First-principles data

1. fcc Cu Σ5(310)[001] symmetric tilt grain boundary with substitutional Ag, one silver atom for every 0.20 nm² of grain boundary, elongated normal to it at 0 K with transverse dimensions constrained, 40-site bicrystal of least width 3.6 Å, boundaries separated by 12 Å, strain based on the clean bicrystal's length, positive values tensile: RPBE normal stress at 0% strain -1.1 GPa, normal stress at 3% strain 2.9 GPa, normal stress at 6% strain 6.2 GPa, normal stress at 9% strain 8.6 GPa, normal stress at 12% strain 10.8 GPa, normal stress at 15% strain 12.3 GPa